Simulation summary

r2SCAN+U predicts that LaVO3 [Pnma] has a density ρ of 6.50 g/cc and a formation energy ΔEcp relative to the most competing phases of -62 meV/atom.
r2SCAN gives CrCsO3F [Cc] a density ρ of 3.57 g/cc, a formation energy ΔEcp relative to the most competing phases of -11 meV/atom and an atomization energy per atom of 4.47 eV per atom.
r2SCAN predicts that Ag7Rh [Fm-3m] has a density ρ of 10.63 g/cc, a formation energy ΔEcp relative to the most competing phases of 83 meV/atom, an atomization energy per atom of 3.11 eV per atom and a density of states at the Fermi level of 0.39 per eV per atom.
r2SCAN gives InNi2Ti2 [P42/mnm] a density ρ of 7.40 g/cc, a formation energy ΔEcp relative to the most competing phases of -68 meV/atom, an atomization energy per atom of 4.66 eV per atom and a density of states at the Fermi level of 0.63 per eV per atom.
r2SCAN predicts that CuCa4 [C2/m] has a density ρ of 2.13 g/cc, a formation energy ΔEcp relative to the most competing phases of 48 meV/atom, an atomization energy per atom of 2.45 eV per atom and a density of states at the Fermi level of 0.81 per eV per atom.
r2SCAN gives AlCaBaF7 [P2/c] a density ρ of 4.16 g/cc, a formation energy ΔEcp relative to the most competing phases of -5 meV/atom and an atomization energy per atom of 5.51 eV per atom.
r2SCAN gives FePSe [P21/c] a density ρ of 6.36 g/cc, a formation energy ΔEcp relative to the most competing phases of 124 meV/atom and an atomization energy per atom of 3.79 eV per atom. In the lab, it shows a density of 6.2 g/cm³ (arsenopyrite type, 298 K, X-ray density).
r2SCAN gives PtPd5Sr4P6 [Immm] a density ρ of 6.88 g/cc, a formation energy ΔEcp relative to the most competing phases of 24 meV/atom, an atomization energy per atom of 4.37 eV per atom and a density of states at the Fermi level of 0.31 per eV per atom.
r2SCAN predicts that SnPdAs [P21/c] has a density ρ of 8.10 g/cc, a formation energy ΔEcp relative to the most competing phases of 11 meV/atom, an atomization energy per atom of 3.74 eV per atom and a density of states at the Fermi level of 0.17 per eV per atom.
r2SCAN predicts that MnP-type VS (nonmagnetic calculation) has a density ρ of 5.10 g/cc, an atomization energy per atom of 4.85 eV per atom and a density of states at the Fermi level of 0.896 per eV per atom. In experiments on VS (phase not stated), the density is 4.89 g/cm³.
r2SCAN+U predicts that MnNa2O3 [C2/m] has a density ρ of 4.00 g/cc and a formation energy ΔEcp relative to the most competing phases of -68 meV/atom.
r2SCAN gives RuNi6Ca3B2 [Cm] a density ρ of 6.05 g/cc, a formation energy ΔEcp relative to the most competing phases of 30 meV/atom, an atomization energy per atom of 4.67 eV per atom and a density of states at the Fermi level of 0.67 per eV per atom.
r2SCAN predicts that Ga5Ir6Mn [Immm] has a density ρ of 15.55 g/cc, a formation energy ΔEcp relative to the most competing phases of -5 meV/atom, an atomization energy per atom of 5.49 eV per atom and a density of states at the Fermi level of 0.16 per eV per atom.
r2SCAN+rVV10 gives Cs2GeSe3 [C2/m] a density ρ of 4.30 g/cc, a formation energy ΔEcp relative to the most competing phases of -33 meV/atom and an atomization energy per atom of 3.35 eV per atom. In experiments on Cs2GeSe3 (monoclinic), the density is 4.248 g/cm³ (X-ray density).
r2SCAN gives Ca4MgZn(AsO4)4·4H2O [P-1] a density ρ of 3.68 g/cc, a formation energy ΔEcp relative to the most competing phases of -1 meV/atom and an atomization energy per atom of 4.52 eV per atom.
r2SCAN+rVV10 predicts that CuSnIrS4 [Imma] has a density ρ of 6.42 g/cc, a formation energy ΔEcp relative to the most competing phases of -53 meV/atom and an atomization energy per atom of 4.49 eV per atom.
r2SCAN gives CdGeAsP [I212121] a density ρ of 5.07 g/cc, a formation energy ΔEcp relative to the most competing phases of 6 meV/atom and an atomization energy per atom of 2.96 eV per atom.
r2SCAN gives FeLiSiO4 [Pna21] a density ρ of 2.22 g/cc, a formation energy ΔEcp relative to the most competing phases of 83 meV/atom and an atomization energy per atom of 5.53 eV per atom.
r2SCAN gives PdSeO4 [C2/c] a density ρ of 4.49 g/cc, a formation energy ΔEcp relative to the most competing phases of 77 meV/atom and an atomization energy per atom of 3.55 eV per atom.
r2SCAN+rVV10 gives ZnIn2TeSe3 [P2/m] a density ρ of 5.60 g/cc, a formation energy ΔEcp relative to the most competing phases of 28 meV/atom and an atomization energy per atom of 3.16 eV per atom.
r2SCAN+rVV10 predicts that Au3Ca5 [I4/mcm] has a density ρ of 6.02 g/cc, a formation energy ΔEcp relative to the most competing phases of -4 meV/atom, an atomization energy per atom of 3.49 eV per atom and a density of states at the Fermi level of 0.55 per eV per atom.
r2SCAN gives FeMoB [Pnma] a density ρ of 8.57 g/cc, a formation energy ΔEcp relative to the most competing phases of 44 meV/atom, an atomization energy per atom of 5.83 eV per atom and a density of states at the Fermi level of 0.50 per eV per atom.
r2SCAN gives Ruddlesden-Popper Mn2NdSr2O7 a density ρ of 6.10 g/cc, a formation energy ΔEcp relative to the most competing phases of -1 meV/atom and a density of states at the Fermi level of 0.08 per eV per atom.
r2SCAN predicts that Sr2Rh12Si7 [P-6] has a density ρ of 8.43 g/cc, a formation energy ΔEcp relative to the most competing phases of -9 meV/atom, an atomization energy per atom of 5.71 eV per atom and a density of states at the Fermi level of 0.48 per eV per atom.
r2SCAN predicts that SnZn2GeSb4 [I-4] has a density ρ of 5.60 g/cc, a formation energy ΔEcp relative to the most competing phases of 14 meV/atom and an atomization energy per atom of 2.61 eV per atom.
r2SCAN+rVV10 predicts that Cu6TaNbTe8 [P-4m2] has a density ρ of 6.77 g/cc, a formation energy ΔEcp relative to the most competing phases of 0 meV/atom and an atomization energy per atom of 4.06 eV per atom.
r2SCAN gives Pt2CaB [P6222] a density ρ of 11.27 g/cc, a formation energy ΔEcp relative to the most competing phases of -11 meV/atom, an atomization energy per atom of 5.77 eV per atom and a density of states at the Fermi level of 0.41 per eV per atom.
r2SCAN gives FeSi-type RhSi a density ρ of 8.48 g/cc, a formation energy ΔEcp relative to the most competing phases of 39 meV/atom, an atomization energy per atom of 5.86 eV per atom and a density of states at the Fermi level of 0.12 per eV per atom. In the lab, it shows a density of 8.5 g/cm³ (B20, X-ray density).
revTPSS gives AlTa3 [Pm-3n] a density ρ of 13.86 g/cc and a density of states at the Fermi level of 1.47 per eV per atom.
r2SCAN gives face-centered cubic Co a density ρ of 9.03 g/cc, a formation energy ΔEcp relative to the most competing phases of 6 meV/atom, an atomization energy per atom of 4.73 eV per atom and a density of states at the Fermi level of 0.62 per eV per atom. Measurements on Co (Fm-3m) find a density of 8.8 g/cm³ (fcc, 298 K) and a cohesive energy of 440 kJ/mol (fcc, heat of atomization at 298 K).
r2SCAN gives ordered Hf0.5Ti0.5N [R-3m] a density ρ of 9.95 g/cc, a formation energy ΔEcp relative to the most competing phases of 41 meV/atom, an atomization energy per atom of 7.05 eV per atom and a density of states at the Fermi level of 0.39 per eV per atom.
r2SCAN gives Ca2P2Se6 [P21/c] a density ρ of 4.04 g/cc, a formation energy ΔEcp relative to the most competing phases of -81 meV/atom and an atomization energy per atom of 3.67 eV per atom.